{"formula": "substitutional S at an Al site of the coincidence interface joining Al-terminated θ-phase CuAl₂(001) to N-terminated WC-structured TaN(0001)", "case": "area per solute 1.08 nm², supercell with 3:15 surface cells, rotation angle 15°, in-plane strains in TaN of 0.1% and -3.7%", "xc": "DFT (PBEsol)", "remark": "the same calculation in r2SCAN missed its lab check; an idealized interface, with no sites tried inside the TaN; the fracture surfaces are metastable; may depend strongly on the coverage; the conductor would break within itself first", "Rice-Wang change in the work of separation per solute atom (negative if embrittling) (solute on the CuAl2 fracture surface) [eV]": -1.49}
{"formula": "N2H4 adsorbed on Ir(111) precovered with 2.5 Me-amd per nm²", "case": "1.61 nm² cell, Me-amd: N,N'-dimethylacetamidinate", "xc": "RPBE//rev-vdW-DF2", "remark": "the same calculation in rev-vdW-DF2 missed its lab check on clean surfaces; the clean surface's cell may differ in width", "change in adsorption energy from the clean surface (positive if weaker) [eV]": 0.39}
{"formula": "WSi₂", "sg": "I4/mmm", "case": "Pd dopant on a W site, chemical-potential range limited by precipitation of the pure elements or by vacancies forming spontaneously, without other compounds as competing phases", "xc": "PBEsol on r²SCAN geometries", "remark": "not checked against measurements; may not be converged with the cell's size", "solution energy (W-rich, Pd from bulk Pd) [eV]": 1.79, "solution energy (Si-rich, Pd from bulk Pd) [eV]": 0.45}
{"formula": "reaction Al(CH3CH(CH2)CH3)2(CH3O)* → Al(CH3CH(CH2)CH3)2* + CH3O* on Al-terminated D023-ZrAl3(110)", "xc": "RPBE//rev-vdW-DF2", "remark": "this method puts whole depositions too far uphill", "reaction energy (each species adsorbed separately) [eV]": -0.02}
{"formula": "GaAs", "case": "Mo interstitial, most stable geometry for each charge state", "xc": "DD-r²SCAN", "relaxation volume (charge 0) [Å³]": 7.6, "slope of the formation energy with tensile biaxial strain in the (001) plane (charge 0) [meV/%]": -41, "slope of the formation energy with tensile strain under uniaxial stress along [110] (charge 0) [meV/%]": -20}
{"formula": "hydroxyl-terminated bixbyite In₂O₃(111) with 3.4 bridging OH groups per square nanometer", "case": "band of the antisymmetric Hf-Cl stretch of Cl bonded to Hf (mixed with the antisymmetric In-O stretch of OH bonded to three In; the lower in wavenumber of 2 such; one mode per cell) at the reacting site after the step O-H* + HfCl4 → O-HfCl3* + HCl, computational cell 1.8 nm² in area", "xc": "DFT (PBEsol)", "remark": "not checked against measurements; the product may have lower forms; less sure, as it couples to atoms that were held", "infrared intensity (per cell, field normal to the surface) [km/mol]": 0.8}
{"formula": "bilayer of GaSe-type GaInTe2 (Te-Ga-In-Te from the bottom) in AbbA BaaB stacking", "case": "atomic planes listed from the bottom, A/B/C for anions and a/b/c for cations", "xc": "r²SCAN+rVV10", "remark": "not checked against measurements", "electrostatic potential step (vacuum above minus below) [mV]": -235.1, "electron transfer from the lower layer to the upper [×10¹² cm⁻²]": -0.36}
{"formula": "AlAs (F-43m) with Se on 1.56% of the As sites (3.4×10²⁰ cm⁻³)", "case": "periodic array of neutral dopants, at the undoped r2SCAN lattice, no spin-orbit coupling", "xc": "HSE06 on r²SCAN geometries", "remark": "not checked against measurements", "shift of the valence band edge on doping (aligned at the host's cores) [eV]": -0.023, "spectral weight kept by the valence band edge [%]": 98, "share of the valence band edge on Se [%]": 0.4, "shift of the conduction band edge on doping (aligned at the host's cores) [eV]": -0.044, "spectral weight kept by the conduction band edge [%]": 99, "share of the conduction band edge on Se [%]": 1.7}
{"formula": "vacancy-compensated, anion-doped Pca2₁ HfO₂ with N on 3.12% of anion sites and 1.56% of O sites empty", "case": "Hf₃₂O₆₁N₂ supercell of a (111) film at -2% biaxial strain, uniform switching path through Pbcm with oxygen crossing the cation planes", "xc": "HSE06 on r²SCAN+rVV10 geometries", "calculated band gap (at the transition state) [eV]": 4.20}
{"formula": "Si2N2O", "sg": "Cmc21", "case": "vanadium (V, which isn't a vacancy) on Si's site, net spin 2 μB at charge -1 and 3 μB at charge -2", "xc": "r2SCAN meta-GGA", "remark": "one charge would lose its carrier to a band; such values missed their lab check", "emission width at 0 K (hole capture at charge -2) [eV]": 0.59}
{"formula": "elementary step Ta(CH₃)(NH)Cl(ad) → Ta(NH)Cl(ad) + CH₃(ad) on ε-TaN(101̄1) terminated by N atoms", "xc": "r²SCAN+rVV10//rev-vdW-DF2", "remark": "this method puts whole depositions too far uphill", "reaction energy (each species adsorbed separately) [eV]": 0.26}
{"formula": "SiH₃Cl(ads) → SiH₂Cl(ads) + H(ads) on MoSi₂(112) (tetragonal, Si termination, I precoverage 5.6 nm⁻²)", "case": "slab area 1.24 × 10⁻¹⁴ cm² per cell", "xc": "harmonic transition-state theory on RPBE//rev-vdW-DF2", "remark": "the surface itself rearranges; the layer rearranges into a higher form than its reference, and a lower one may exist; the search may have missed a lower arrangement of the layer", "log10 of the forward rate constant in s⁻¹ (200 °C)": -12.3, "log10 of the forward rate constant in s⁻¹ (300 °C)": -8.2, "log10 of the forward rate constant in s⁻¹ (400 °C)": -5.3, "log10 of the reaction probability per collision from the gas (300 °C, if the layer doesn't block it)": -24.1}
{"formula": "In-Zn-O in the amorphous phase (In:Zn at. ratio 2:1)", "case": "In atom (bonded to 6 O; to 5 O without the defect; 2.79 Å from the defect) at interstitial H (charge +1; as a hydroxyl; nearest metals Zn at 2.4 Å, In at 2.8 Å, In at 2.8 Å, In at 2.9 Å and In at 3.2 Å)", "xc": "HSE06 on r²SCAN geometries", "remark": "such values missed their lab check, which had only other elements; a learned potential made the glass", "quadrupole coupling C_Q of ¹¹⁵In [MHz]": 208}
{"formula": "AuAl₂", "sg": "Fm3̄m", "case": "vanadium dopant on an Al site", "xc": "optB86b-vdW on r²SCAN geometries", "remark": "not checked against measurements", "solution energy (against bulk V and bulk Al) [eV]": 1.64}
{"formula": "α-Al2O3", "sg": "R-3c", "case": "Na on Al's site, charge +1, spin 3/2, about C3 symmetry, nucleus: O with 3 Al at 1.86 to 1.96 Å and 1 Na at 2.12 Å, with the most spin, mean of 3 alike", "xc": "DD-PBE0 on HSE06 geometries", "remark": "the ground state is unsure", "isotropic ¹⁷O hyperfine coupling a [MHz]": -18.6, "axial ¹⁷O hyperfine coupling b (A∥ = a + 2b) [MHz]": -35.2, "quadrupole coupling eQVzz/h of ¹⁷O [MHz]": -11.1, "net spin on the atom (in its Voronoi cell) [electrons]": 0.648}
{"formula": "ordered Hf₀.₅Zr₀.₅O₂", "sg": "Pc", "case": "Rh dopant on a Hf site, total magnetic moment 0 μB for q = -3 and 1 μB for q = -4, metastable configuration at q = -3", "xc": "HSE06 + one-dimensional multiphonon theory", "remark": "it has rearranged away from the named sites; one charge is never the lowest (negative U); the repulsion is overstated; such values missed their lab check badly, and real capture can be far faster", "direct multiphonon capture cross-section at 300 K (electron capture at charge -3) [cm²]": 1.7e-21, "direct multiphonon capture cross-section at 150 K (electron capture at charge -3) [cm²]": 2.3e-23, "direct multiphonon capture cross-section at 450 K (electron capture at charge -3) [cm²]": 1.4e-20, "direct multiphonon capture coefficient at 300 K (electron capture at charge -3) [cm³/s]": 1.5e-14, "activation energy of the capture cross-section near 300 K (electron capture at charge -3) [eV]": 0.14}
{"formula": "a 5-atom Pd cluster on Pt(111)", "case": "lowest form found, unreacted with the surface", "xc": "RPBE", "remark": "the same calculation in r2SCAN+rVV10 missed its lab check", "binding energy per atom against isolated adatoms (positive if bound) [eV]": 0.14, "energy to detach one atom as an isolated adatom [eV]": 0.25, "binding energy per atom against free atoms (positive if bound) [eV]": 2.82, "energy to split into adsorbed clusters of 3 and 2 atoms [eV]": 0.34}
{"formula": "W on Ga's site near the interface of amorphous Al2O3 on amorphous InGaZnO4", "case": "0.6 Å into the amorphous InGaZnO4 from interface 2, at a site bonded to 5 O", "xc": "HISS", "remark": "one site in one model; not converged with the cell's size; an unsure charge correction", "effective correlation energy U (charge +2) [eV]": 0.66, "effective correlation energy U (charge +1) [eV]": -0.31}
{"formula": "reaction AlH(CH3)2* → AlH(CH3)* + CH3* on Al-terminated γ-TiAl(110) precovered with 7.3 I per nm²", "case": "slab area 1.37 × 10⁻¹⁴ cm² per cell", "xc": "r²SCAN+rVV10//rev-vdW-DF2", "remark": "the same calculation in rev-vdW-DF2 missed its lab check on clean surfaces' barriers; the layer has a lower arrangement that the search missed; the barrier may be too high, as the path starts above the reactants' lowest state; the surface itself rearranges; counts from the reactant's rearranged layer; the top may be too high, as its layer is in a higher form than the reactant's; the search may have missed a lower arrangement of the layer; may include a further rebuilding of the surface; no saddle was found on the path; the slab's lower magnetic state isn't used; it binds differently on the clean surface; the clean surface's value is doubtful", "energy of the proposed path's top less that on the clean surface, both relative to the gas [eV]": 1.27}
{"formula": "clean anatase TiO₂ (001) slab", "case": "etch step NF3(g) → 2 F (each on 1 Ti) + NF (on 1 O), with the surface's Ti-O and Ti-O parted (NF3 breaking its N-F bond), periodic surface cell, 1.28 nm² in area", "xc": "transition-state theory on RPBE//r²SCAN+rVV10", "remark": "not checked against measurements; the surface is metastable, as it has a lower form", "log10 of the rate of crossing the barrier in s⁻¹ (from the gas at 1 Torr, per free site, 25 °C)": -9.3, "log10 of the rate of crossing the barrier in s⁻¹ (from the gas at 1 Torr, per free site, 250 °C)": -4.8, "log10 of the rate of crossing the barrier in s⁻¹ (from the gas at 1 Torr, per free site, 600 °C)": -2.2}
{"formula": "orthorhombic Sb₂Se₃", "sg": "Pnma", "case": "Zn interstitial", "xc": "HSE06 hybrid DFT", "remark": "a further charge may be stable; a lower state may be missing; this method missed its lab check", "highest stable charge [e]": 2, "lowest stable charge [e]": 0.00}
{"formula": "gas-phase formation of Ta(OH)₃Cl₂ and CH₄ from Ta(CH₃)(OH)₂Cl₂ and H₂O by protonolysis", "xc": "PW6B95-D3(BJ)//ωB97X-D3(BJ)", "remark": "the same calculation in ωB97M-V missed its lab check on activation energies", "activation enthalpy at 298 K (from separated reactants, singlet path) [kJ/mol]": 19.0}
{"formula": "C", "sg": "Fd3̄m", "case": "Si–H defect pair (Si_C–Hᵢ), total magnetic moment 1 μB for q = 0 and 0 μB for q = -1, metastable configuration at q = 0", "xc": "DD-r²SCAN", "remark": "the pair isn't bound at some charges; such values missed their lab check", "vertical emission energy if radiative (electron capture at charge 0) [eV]": 1.74, "vertical photoionization energy (electron release from charge -1) [eV]": 2.55, "vertical emission energy if radiative (hole capture at charge -1) [eV]": 3.04, "vertical photoionization energy (hole release from charge 0) [eV]": 3.85}
{"formula": "amorphous phase of GeSe₂", "case": "one HCl molecule, deepest energy well in a single cell, centered 1.82 Å from the closest atom of the undisturbed matrix, with a closest contact of 2.30 Å between H and Se", "xc": "r²SCAN on r²SCAN+rVV10 geometries", "remark": "not checked against measurements; a learned potential made the glass; counted from a lower form of the glass", "solution energy (from the free gas, negative if bound) [eV]": -0.18}